Simulation summary

Task: estimate the r2SCAN meta-GGA result for AsPd<sub>8</sub>Sc<sub>2</sub> (space group P4/mmm, #123).
Answer: 3d orbital population per Sc atom (occupied states) 1.7, centroid of the occupied Sc 3d PDOS (E<sub>F</sub> = 0) -2.75 eV, 4d orbital population per Pd atom (occupied states) 9.3, centroid of the occupied Pd 4d PDOS (E<sub>F</sub> = 0) -3.11 eV, 4s orbital population per As atom (occupied states) 1.6 and centroid of the occupied As 4s PDOS (E<sub>F</sub> = 0) -12.37 eV

Task: estimate the r2SCAN meta-GGA result for Na3CrH6 (space group R-3).
Answer: 3d orbital population per Cr atom (occupied states) 4.9, centre of gravity of the occupied Cr 3d states with respect to the top of the valence band -0.68 eV, 1s orbital population per H atom (occupied states) 1.4 and centre of gravity of the occupied H 1s states with respect to the top of the valence band -1.81 eV

Q: What does r2SCAN+rVV10 give for InSnSbSe (space group R3m)?
A: The 5s orbital population per In atom (occupied states) is 1.2, the centroid of the occupied In 5s PDOS (E<sub>F</sub> = 0) is -5.68 eV, the 5p orbital population per In atom (occupied states) is 1.7, the 5s orbital population per Sn atom (occupied states) is 1.8, the centroid of the occupied Sn 5s PDOS (E<sub>F</sub> = 0) is -5.88 eV and the 5p orbital population per Sn atom (occupied states) is 2.0.

Q: What does r2SCAN meta-GGA give for InLa<sub>2</sub>O<sub>7</sub>Sb (space group Imma, #74)?
A: The 2p orbital population per O atom (occupied states) is 4.9 and the centre of gravity of the occupied O 2p states with respect to the top of the valence band is -2.15 eV.

Task: estimate the r2SCAN+rVV10 result for Au<sub>3</sub>Bi<sub>2</sub>Sb<sub>2</sub> (space group C2/m, #12).
Answer: 5d orbital population per Au atom (occupied states) 9.6, centroid of the occupied Au 5d PDOS (E<sub>F</sub> = 0) -5.13 eV, 6s orbital population per Bi atom (occupied states) 1.9, centroid of the occupied Bi 6s PDOS (E<sub>F</sub> = 0) -11.11 eV, 6p orbital population per Bi atom (occupied states) 3.2 and centroid of the occupied Bi 6p PDOS (E<sub>F</sub> = 0) -3.19 eV

Q: What does r2SCAN meta-GGA give for post-perovskite sodium zinc fluoride (space group Cmcm, #63)?
A: The 3d orbital population per Zn atom (occupied states) is 10, the centre of gravity of the occupied Zn 3d states with respect to the top of the valence band is -2.95 eV, the 2p orbital population per F atom (occupied states) is 5.8 and the centre of gravity of the occupied F 2p states with respect to the top of the valence band is -2.49 eV.

Task: estimate the r2SCAN meta-GGA result for Al<sub>2</sub>Mg<sub>9</sub>Sr (space group I4<sub>1</sub>/amd, #141).
Answer: 3p orbital population per Al atom (occupied states) 3.8 and centroid of the occupied Al 3p PDOS (E<sub>F</sub> = 0) -2.50 eV

Q: What does r2SCAN+rVV10 give for CrS<sub>3</sub>Si (space group R-3, #148)?
A: The 3d orbital population per Cr atom (occupied states) is 4.7, the centre of gravity of the occupied Cr 3d states with respect to the top of the valence band is -2.06 eV, the 3p orbital population per Si atom (occupied states) is 2.4, the 3p orbital population per S atom (occupied states) is 4.6 and the centre of gravity of the occupied S 3p states with respect to the top of the valence band is -2.88 eV.

Task: estimate the r2SCAN meta-GGA result for C<sub>3</sub>Ga<sub>3</sub>Mo<sub>4</sub>Sc<sub>2</sub> (space group C2/c, #15).
Answer: 3d orbital population per Sc atom (occupied states) 1.8, centroid of the occupied Sc 3d PDOS (E<sub>F</sub> = 0) -2.54 eV, 4d orbital population per Mo atom (occupied states) 5.1, centroid of the occupied Mo 4d PDOS (E<sub>F</sub> = 0) -3.39 eV, 4s orbital population per Ga atom (occupied states) 1.0 and centroid of the occupied Ga 4s PDOS (E<sub>F</sub> = 0) -7.02 eV

Task: estimate the r2SCAN+rVV10 result for C<sub>6</sub>H<sub>4</sub>ClN<sub>3</sub>O<sub>5</sub> (space group P2<sub>1</sub>/c, #14).
Answer: 2p orbital population per N atom (occupied states) 2.4, centre of gravity of the occupied N 2p states with respect to the top of the valence band -6.13 eV, 3p orbital population per Cl atom (occupied states) 5.0 and centre of gravity of the occupied Cl 3p states with respect to the top of the valence band -2.95 eV

Task: estimate the r2SCAN meta-GGA result for Cs4BaCa3F12 (space group Im-3m).
Answer: 5p orbital population per Cs atom (occupied states) 5.9, centre of gravity of the occupied Cs 5p states with respect to the top of the valence band -4.75 eV, 5p orbital population per Ba atom (occupied states) 5.9, centre of gravity of the occupied Ba 5p states with respect to the top of the valence band -8.18 eV, 2p orbital population per F atom (occupied states) 5.8 and centre of gravity of the occupied F 2p states with respect to the top of the valence band -0.67 eV

Task: estimate the r2SCAN meta-GGA result for Ta2Cr3Ge (space group R-3m).
Answer: 4p orbital population per Ge atom (occupied states) 3.0 and centroid of the occupied Ge 4p PDOS (E<sub>F</sub> = 0) -4.46 eV

Task: estimate the r2SCAN meta-GGA result for CuPdAsO6 (space group P-31c).
Answer: 3d orbital population per Cu atom (occupied states) 9.0, centroid of the occupied Cu 3d PDOS (E<sub>F</sub> = 0) -3.36 eV, 4d orbital population per Pd atom (occupied states) 7.8, centroid of the occupied Pd 4d PDOS (E<sub>F</sub> = 0) -4.30 eV, 4s orbital population per As atom (occupied states) 0.7 and centroid of the occupied As 4s PDOS (E<sub>F</sub> = 0) -9.69 eV

Task: estimate the r2SCAN+rVV10 result for Ba3SnO (space group Imma).
Answer: 2p orbital population per O atom (occupied states) 5.3 and centroid of the occupied O 2p PDOS (E<sub>F</sub> = 0) -3.87 eV

Q: What does r2SCAN meta-GGA give for Fe<sub>5</sub>TaV<sub>4</sub> (space group P4/mmm, #123)?
A: The 5d orbital population per Ta atom (occupied states) is 4.1, the centroid of the occupied Ta 5d PDOS (E<sub>F</sub> = 0) is -2.60 eV, the 3d orbital population per V atom (occupied states) is 3.9, the centroid of the occupied V 3d PDOS (E<sub>F</sub> = 0) is -2.37 eV, the 3d orbital population per Fe atom (occupied states) is 6.7 and the centroid of the occupied Fe 3d PDOS (E<sub>F</sub> = 0) is -2.85 eV.

Task: estimate the r2SCAN meta-GGA result for Bi<sub>2</sub>ClO<sub>4</sub>Yb (space group P4/mmm, #123).
Answer: 6p orbital population per Bi atom (occupied states) 1.4, centre of gravity of the occupied Bi 6p states with respect to the top of the valence band -3.59 eV, 2p orbital population per O atom (occupied states) 5.0, centre of gravity of the occupied O 2p states with respect to the top of the valence band -2.56 eV, 3p orbital population per Cl atom (occupied states) 5.6 and centre of gravity of the occupied Cl 3p states with respect to the top of the valence band -2.24 eV

Task: estimate the r2SCAN meta-GGA result for AlGa<sub>2</sub>NiPt<sub>2</sub>Ti<sub>3</sub> (space group Amm2, #38).
Answer: 3d orbital population per Ti atom (occupied states) 2.8, centroid of the occupied Ti 3d PDOS (E<sub>F</sub> = 0) -2.33 eV, 3d orbital population per Ni atom (occupied states) 8.9, centroid of the occupied Ni 3d PDOS (E<sub>F</sub> = 0) -2.52 eV, 5d orbital population per Pt atom (occupied states) 8.9 and centroid of the occupied Pt 5d PDOS (E<sub>F</sub> = 0) -4.43 eV

Task: estimate the r2SCAN meta-GGA result for La2Y3Sn2 (space group C2/m).
Answer: 5s orbital population per Sn atom (occupied states) 1.3, centroid of the occupied Sn 5s PDOS (E<sub>F</sub> = 0) -7.29 eV, 5p orbital population per Sn atom (occupied states) 3.2 and centroid of the occupied Sn 5p PDOS (E<sub>F</sub> = 0) -1.91 eV

Task: estimate the r2SCAN meta-GGA result for B<sub>2</sub>Co<sub>5</sub>MnTi<sub>2</sub> (space group P4/mbm, #127).
Answer: 3d orbital population per Ti atom (occupied states) 2.8, centroid of the occupied Ti 3d PDOS (E<sub>F</sub> = 0) -2.62 eV, 3d orbital population per Mn atom (occupied states) 5.7, centroid of the occupied Mn 3d PDOS (E<sub>F</sub> = 0) -2.56 eV, 3d orbital population per Co atom (occupied states) 7.8 and centroid of the occupied Co 3d PDOS (E<sub>F</sub> = 0) -2.44 eV

Task: estimate the r2SCAN meta-GGA result for Co<sub>6</sub>GaLa<sub>12</sub> (space group Im-3, #204).
Answer: 4s orbital population per Ga atom (occupied states) 1.4, centroid of the occupied Ga 4s PDOS (E<sub>F</sub> = 0) -5.68 eV, 4p orbital population per Ga atom (occupied states) 2.2 and centroid of the occupied Ga 4p PDOS (E<sub>F</sub> = 0) -1.09 eV

Task: estimate the r2SCAN meta-GGA result for CF<sub>2</sub>La<sub>2</sub> (space group P-3m1, #164).
Answer: 5d orbital population per La atom (occupied states) 1.5, centre of gravity of the occupied La 5d states with respect to the top of the valence band -2.46 eV, 4f orbital population per La atom (occupied states) 0.2, centre of gravity of the occupied La 4f states with respect to the top of the valence band -1.82 eV, 2p orbital population per C atom (occupied states) 3.3 and centre of gravity of the occupied C 2p states with respect to the top of the valence band -0.35 eV

Q: What does r2SCAN+U give for H<sub>2</sub>Li<sub>3</sub>O<sub>9</sub>P<sub>2</sub>V (space group C2/m, #12)?
A: The 3d orbital population per V atom (occupied states) is 3.1, the centre of gravity of the occupied V 3d states with respect to the top of the valence band is -2.14 eV, the 1s orbital population per H atom (occupied states) is 0.3, the centre of gravity of the occupied H 1s states with respect to the top of the valence band is -8.86 eV, the 3p orbital population per P atom (occupied states) is 1.1 and the centre of gravity of the occupied P 3p states with respect to the top of the valence band is -6.61 eV.

Task: estimate the r2SCAN+rVV10 result for AsCl<sub>5</sub>Tl<sub>2</sub> (space group I4mm, #107).
Answer: 3p orbital population per Cl atom (occupied states) 5.4 and centre of gravity of the occupied Cl 3p states with respect to the top of the valence band -2.03 eV

Task: estimate the r2SCAN+rVV10 result for K2NaHgCl5 (space group Cmc21).
Answer: 3p orbital population per K atom (occupied states) 6.0, centre of gravity of the occupied K 3p states with respect to the top of the valence band -11.30 eV, 5d orbital population per Hg atom (occupied states) 10, centre of gravity of the occupied Hg 5d states with respect to the top of the valence band -5.03 eV, 3p orbital population per Cl atom (occupied states) 5.7 and centre of gravity of the occupied Cl 3p states with respect to the top of the valence band -1.19 eV